DFT results

Formula, Symmetry, System, Method, Remark, Spin-up minus spin-down electron count in the atom's Voronoi cell [electrons]
monoclinic HfO2, P21/c, "vacancy of Hf, charge +1, spin 1/2, about C1 symmetry, nucleus: Hf with 7 O at 2.03 to 2.19 Å, 2.18 Å from the atom with the most spin", DD-PBE0 on HSE06 geometries, "a lower, rearranged state exists; the state is in doubt", -0.013